First-principles data

When HfN₂Zr (P4/mmm) is calculated with WC, the density of states within about 0.4 eV of the Fermi level is 0.302 states/eV per atom.